Crystal	Symmetry	Functional	Heat of formation [eV per atom]
orthorhombic LuTaO₄ (lutetium tantalate)	Immm	PBEsol	-3.2